gaseous TeCl2; PBE0-D3(BJ); permanent dipole moment 1.80 D; E_HOMO -6.65 eV; calculated frontier orbital energy gap 3.97 eV; vibrational zero-point energy 5.4 kJ/mol; entropy at 298 K and standard pressure 304 J/(mol K); harmonic wavenumber of the most intense infrared absorption 374 1/cm